Calculated properties

| Crystal | Symmetry | Method | Result |
|---|---|---|---|
| CsCl-type TlBr | - | r²SCAN | electronic dielectric constant used for the polaron calculation 5.45; zero-frequency permittivity ε(0) used in polaron modelling 56.4; ⟨ħω_LO⟩ 13 meV |
| NaLu₂AuO₄ | R3̄m | HSE | calculated minimum direct band gap 3.69 eV |
| InVBr₃ | R3̄c | r2SCAN+U+rVV10 | calculated minimum direct band gap 2.77 eV |
| Ni6Fe3Si3O16 | R3m | r²SCAN | formation energy per atom -1.9 eV/atom |
| Ta₃MnNi₂Si₃ | Amm2 | r²SCAN | formation energy per atom -0.6 eV/atom |
| YSeS | P21/c | r²SCAN | density ρ 5.07 g/cm³; formation energy ΔEcp relative to the most competing phases 76 meV/atom; cohesion energy 5.07 eV/atom |
| La2NiRuO6 | R-3 | r²SCAN | density ρ 7.29 g/cm³; formation energy ΔEcp relative to the most competing phases 9 meV/atom; cohesion energy 6.09 eV/atom |
| MgH₄TeO₆ | P1 | r2SCAN+rVV10 | net spin moment 0.0 μB/atom |